Nb2N (niobium subnitride) (Pbcn, No. 60), spin-orbit: if heavy
functional: phonons alone in r²SCAN, at 300 K
intrinsic (phonon-limited) resistivity ρ_e-ph at T = 300 K (r²SCAN plus SOC correction, if any): 35.60 μΩ cm
electronic mean free path ℓ at T = 300 K from r²SCAN, with any spin–orbit coupling correction included: 4.1 nm

In3Se4 (R-3m, No. 166), spin-orbit: if heavy
functional: phonons alone in r²SCAN, at 300 K
intrinsic (phonon-limited) resistivity ρ_e-ph at T = 300 K (r²SCAN plus SOC correction, if any): 98.56 μΩ cm
electronic mean free path ℓ at T = 300 K from r²SCAN, with any spin–orbit coupling correction included: 5.1 nm

Zr3RuC (P4/mmm), spin-orbit: if heavy
functional: phonons alone in r²SCAN, at 300 K
intrinsic (phonon-limited) resistivity ρ_e-ph at T = 300 K (r²SCAN plus SOC correction, if any): 49.95 μΩ cm
electronic mean free path ℓ at T = 300 K from r²SCAN, with any spin–orbit coupling correction included: 3.2 nm

Zr2Si (I4/mcm), spin-orbit: if heavy
functional: phonons alone in r²SCAN, at 300 K
intrinsic (phonon-limited) resistivity ρ_e-ph at T = 300 K (r²SCAN plus SOC correction, if any): 20.46 μΩ cm
electronic mean free path ℓ at T = 300 K from r²SCAN, with any spin–orbit coupling correction included: 9.9 nm

Ni3Ga2Al (P-6m2, No. 187), spin-orbit: if heavy
functional: phonons alone in r²SCAN, at 300 K
intrinsic (phonon-limited) resistivity ρ_e-ph at T = 300 K (r²SCAN plus SOC correction, if any): 6.75 μΩ cm
electronic mean free path ℓ at T = 300 K from r²SCAN, with any spin–orbit coupling correction included: 17.4 nm

C49 titanium disilicide (Cmcm, No. 63), spin-orbit: if heavy
functional: phonons alone in r²SCAN, at 300 K
intrinsic (phonon-limited) resistivity ρ_e-ph at T = 300 K (r²SCAN plus SOC correction, if any): 17.03 μΩ cm
electronic mean free path ℓ at T = 300 K from r²SCAN, with any spin–orbit coupling correction included: 14.3 nm

ScZrN2 (P4/mmm, No. 123), spin-orbit: if heavy
functional: phonons alone in r²SCAN, at 300 K
intrinsic (phonon-limited) resistivity ρ_e-ph at T = 300 K (r²SCAN plus SOC correction, if any): 17.64 μΩ cm
electronic mean free path ℓ at T = 300 K from r²SCAN, with any spin–orbit coupling correction included: 8.5 nm

HfTiCuAl5 (Pmm2, No. 25), spin-orbit: if heavy
functional: the Boltzmann equation for a metal (on r²SCAN's electron-phonon coupling, with PBEsol's spin-orbit correction)
intrinsic (phonon-limited) resistivity ρ_e-ph at T = 300 K (r²SCAN plus SOC correction, if any): 8.52 μΩ cm
e-ph-limited resistivity at 300 K, minimised over current direction: 6.64 μΩ cm
resistivity anisotropy ρ_max/ρ_min: 1.82
electronic mean free path ℓ at T = 300 K from r²SCAN, with any spin–orbit coupling correction included: 19.5 nm
electron transport relaxation time τ_tr at 300 K (Drude model, r2SCAN, incl. any SOC correction): 24.5 fs
r2SCAN resistivity of a square wire of width 8 nm at 300 K, including any spin-orbit correction: 20.6 μΩ cm

Cu4AlSi (P21/m, No. 11), spin-orbit: if heavy
functional: phonons alone in r²SCAN, at 300 K
intrinsic (phonon-limited) resistivity ρ_e-ph at T = 300 K (r²SCAN plus SOC correction, if any): 7.03 μΩ cm
electronic mean free path ℓ at T = 300 K from r²SCAN, with any spin–orbit coupling correction included: 22.5 nm

BaAu2 (P6/mmm, No. 191), spin-orbit: if heavy
functional: the Boltzmann equation for a metal (on r²SCAN's electron-phonon coupling, with PBEsol's spin-orbit correction)
intrinsic (phonon-limited) resistivity ρ_e-ph at T = 300 K (r²SCAN plus SOC correction, if any): 20.08 μΩ cm
lowest principal value of ρ_e-ph at 300 K from r2SCAN with any correction for spin-orbit interaction: 16.71 μΩ cm
resistivity along the most resistive direction divided by that along the least resistive (r²SCAN, any spin-orbit correction included): 2.01
electronic mean free path ℓ at T = 300 K from r²SCAN, with any spin–orbit coupling correction included: 12.4 nm
electron transport relaxation time τ_tr at 300 K (Drude model, r2SCAN, incl. any SOC correction): 14.4 fs
r2SCAN resistivity of a square wire of width 8 nm at 300 K, including any spin-orbit correction: 34.1 μΩ cm

Na2Mg2N (R-3m, No. 166), spin-orbit: if heavy
functional: phonons alone in r²SCAN, at 300 K
intrinsic (phonon-limited) resistivity ρ_e-ph at T = 300 K (r²SCAN plus SOC correction, if any): 7.96 μΩ cm
electronic mean free path ℓ at T = 300 K from r²SCAN, with any spin–orbit coupling correction included: 21.3 nm

Li6Al2Si (P-3m1, No. 164), spin-orbit: if heavy
functional: phonons alone in r²SCAN, at 300 K
intrinsic (phonon-limited) resistivity ρ_e-ph at T = 300 K (r²SCAN plus SOC correction, if any): 21.87 μΩ cm
electronic mean free path ℓ at T = 300 K from r²SCAN, with any spin–orbit coupling correction included: 10.2 nm